Calculated properties

According to r2SCAN, CsLiFe2O4 (No. 4) has a magnetic moment of 0.00 μB per atom.
At the r2SCAN+U level, Zn7Mn2O9 (No. 8) shows a magnetic moment of 0.00 μB per atom.